First-principles data

According to DFT-r2SCAN, an extra O atom in amorphous Hf41Si11N48 (mean over cells) (remark: not checked against measurements; an unconverged hop may be higher; the glass itself settled at a saddle, which makes this unsure; a most stable site has a host atom moved to another place, and a lower one may have been missed; a learned potential made the glass) has a ΔZPE of the diffusion activation energy of -0.02 eV. At the DFT-r2SCAN level, an excess sulfur atom in a-Ti$_{35}$Si$_{22}$N$_{43}$ (mean across supercells) (remark: not checked against measurements; a site's energy may be too low, if the glass itself settled; a most stable site has a host atom moved to another place, and a lower one may have been missed; the glass itself settled at a site, which makes this unsure; the glass itself settled at a saddle, which makes this unsure; a learned potential made the glass) shows a ΔZPE of the diffusion activation energy of -0.01 eV. At the DFT-r2SCAN level, an excess boron atom in a-Ru$_{50}$Ta$_{50}$ (mean across supercells) (remark: not checked against measurements; one hop may have a higher saddle; an unconverged hop may be higher; a learned potential made the glass) shows a ΔZPE of the diffusion activation energy of -0.01 eV.